Calculated properties

Ta<sub>3</sub>W<sub>5</sub>ReRu (P4mm), wavelength: 633, thickness: 10
functional: DFT-PBE
C*<sub>ab</sub>: 3
solar absorptance of a flat surface: 37 %
luminous transmittance in daylight (10 nm film): 19 %
width of the energy window where the principal components of Re ε differ in sign: 0.00 eV
ΔR between polarizations at 633 nm: 0 points
mean absorption cross section per unit volume of a small sphere in water at wavelengths from 400 to 700 nm: 10.1 μm² per μm³

LiSrIn (Pnma), wavelength: 300, thickness: 10
functional: DFT-PBE
C*<sub>ab</sub>: 4
solar absorptance of a flat surface: 35 %
luminous transmittance in daylight (10 nm film): 29 %
width of the energy window where the principal components of Re ε differ in sign: 0.00 eV
ΔR between polarizations at 300 nm: 12 points

PtGaAl (F-43m), wavelength: 532, thickness: 10
functional: DFT-PBE
C*<sub>ab</sub>: 45
solar absorptance of a flat surface: 24 %
luminous transmittance T<sub>lum</sub> at a film thickness of 10 nm: 59 %
width of the energy window where the principal components of Re ε differ in sign: 0.00 eV

Ba<sub>2</sub>PtCuP<sub>2</sub> (Pmm2), wavelength: 633, thickness: 10
functional: DFT-PBEsol
C*<sub>ab</sub>: 27
solar absorptance of a flat surface: 53 %
luminous transmittance T<sub>lum</sub> at a film thickness of 10 nm: 49 %
width of the energy window where the principal components of Re ε differ in sign: 0.32 eV

Sc<sub>2</sub>Os<sub>6</sub>C (Fm-3m), wavelength: 633, thickness: 10
functional: DFT-r2SCAN
C*<sub>ab</sub>: 12
solar absorptance of a flat surface: 36 %
luminous transmittance in daylight (10 nm film): 33 %
width of the energy window where the principal components of Re ε differ in sign: 0.00 eV
ΔR between polarizations at 633 nm: 0 points
mean absorption cross section per unit volume of a small sphere in water at wavelengths from 400 to 700 nm: 12.2 μm² per μm³

YMgPd<sub>2</sub> (Fm-3m), wavelength: 633, thickness: 10
functional: DFT-PBEsol
C*<sub>ab</sub>: 21
solar absorptance of a flat surface: 31 %
luminous transmittance T<sub>lum</sub> at a film thickness of 10 nm: 52 %
width of the energy window where the principal components of Re ε differ in sign: 0.00 eV

CaMgPd (P-62m), wavelength: 633, thickness: 10
functional: DFT-r2SCAN
C*<sub>ab</sub>: 15
solar absorptance of a flat surface: 28 %
luminous transmittance in daylight (10 nm film): 46 %
width of the energy window where the principal components of Re ε differ in sign: 0.00 eV
ΔR between polarizations at 633 nm: 12 points

ZrRu2Be (Fm-3m), wavelength: 633, thickness: 10
functional: DFT-r2SCAN
C*<sub>ab</sub>: 11
solar absorptance of a flat surface: 37 %
luminous transmittance in daylight (10 nm film): 33 %
width of the energy window where the principal components of Re ε differ in sign: 0.00 eV
ΔR between polarizations at 633 nm: 0 points
mean absorption cross section per unit volume of a small sphere in water at wavelengths from 400 to 700 nm: 16.7 μm² per μm³

Tc3B4C (P-6m2), wavelength: 633, thickness: 10
functional: DFT-r2SCAN
C*<sub>ab</sub>: 5
solar absorptance of a flat surface: 52 %
luminous transmittance T<sub>lum</sub> at a film thickness of 10 nm: 22 %
width of the energy window where the principal components of Re ε differ in sign: 0.00 eV

Cd<sub>3</sub>Se (P4/mmm), wavelength: 633, thickness: 10
functional: DFT-r2SCAN
C*<sub>ab</sub>: 13
solar absorptance of a flat surface: 38 %
luminous transmittance T<sub>lum</sub> at a film thickness of 10 nm: 45 %
width of the energy window where the principal components of Re ε differ in sign: 0.71 eV

ThBeGe (P6<sub>3</sub>/mmc), wavelength: 633, thickness: 10
functional: r²SCAN+rVV10
C*<sub>ab</sub>: 6
solar absorptance of a flat surface: 47 %
luminous transmittance in daylight (10 nm film): 24 %
width of the energy window where the principal components of Re ε differ in sign: 0.00 eV
ΔR between polarizations at 633 nm: 1 points

ScZr<sub>2</sub>Ru<sub>2</sub>Cu (P-3m1), wavelength: 633, thickness: 10
functional: DFT-PBE
C*<sub>ab</sub>: 4
solar absorptance of a flat surface: 42 %
luminous transmittance in daylight (10 nm film): 24 %
width of the energy window where the principal components of Re ε differ in sign: 0.00 eV
ΔR between polarizations at 633 nm: 2 points
mean absorption cross section per unit volume of a small sphere in water at wavelengths from 400 to 700 nm: 12.0 μm² per μm³